Computed values

Compound, Space group, Case, Method, Share of the lattice thermal conductivity that is tunnelling between modes at 300 K by the Boltzmann equation in a learned potential [%], Share of the heat-carrying phonons' scattering that is by four-phonon collisions at 300 K by the Boltzmann equation in a learned potential [%], Free path beyond which half of the heat is carried at 300 K by the Boltzmann equation in a learned potential [nm]
Cs2Te, Fm-3m, temperature: 300, "Boltzmann equation in PET-MAD, on a structure that the potential relaxed and DFT didn't", 5, 25, 10.5
CsLi3Rb2Sb2, R-3m, temperature: 300, "Boltzmann equation in PET-OMat, on a structure that the potential relaxed and DFT didn't", 24, 22, 1.6
potassium peroxide, Cmce, temperature: 300, "Boltzmann equation in PET-MAD, on a structure that the potential relaxed and DFT didn't", 8, 11, 14.8
sodium cobalt oxide, P6_3/mmc, temperature: 300, "Boltzmann equation in PET-OMat, on a structure that the potential relaxed and DFT didn't", 1, 14, 28.9
KGaSe2, C2/c, temperature: 300, "Boltzmann equation in PET-OMAD, on a structure that the potential relaxed and DFT didn't", 15, 18, 4.5
KP2N3F2, Fdd2, temperature: 300, "Boltzmann equation in PET-MAD, on a structure that the potential relaxed and DFT didn't", 17, 15, 4.8
Ba3Rh(CN)3, P63/m, temperature: 300, "Boltzmann equation in PET-OMat, on a structure that the potential relaxed and DFT didn't", 11, 26, 22.4
zircon-type yttrium arsenate, I4_1/amd, temperature: 300, "Boltzmann equation in PET-MAD, on a structure that the potential relaxed and DFT didn't", 3, 6, 35.9
BiO3Rh, Cmcm, temperature: 300, "Boltzmann equation in PET-MAD, on a structure that the potential relaxed and DFT didn't", 1, 7, 31.1
Al2B2O7Rb2, P-31c, temperature: 300, "Boltzmann equation in PET-MAD, on a structure that the potential relaxed and DFT didn't", 23, 18, 1.8
CsN4TaW, P6_3, temperature: 300, "Boltzmann equation in PET-OMAD, on a structure that the potential relaxed and DFT didn't", 28, 28, 3.1
copper gallium oxide, R-3m, temperature: 300, "Boltzmann equation in PET-MAD, on a structure that the potential relaxed and DFT didn't", 1, 18, 107.2
monoclinic aluminium niobate, C2/m, temperature: 300, "Boltzmann equation in PET-MAD, on a structure that the potential relaxed and DFT didn't", 3, 5, 49.3
KAlSe2, I4/mcm, temperature: 300, "Boltzmann equation in PET-MAD, on a structure that the potential relaxed and DFT didn't", 6, 21, 8.7
palladium phosphide sulfide, P2/c, temperature: 300, "Boltzmann equation in PET-MAD, on a structure that the potential relaxed and DFT didn't", 0.0, 5, 140.3
F2N3P2Rb, Fdd2, temperature: 300, "Boltzmann equation in PET-OMAD, on a structure that the potential relaxed and DFT didn't", 15, 14, 4.2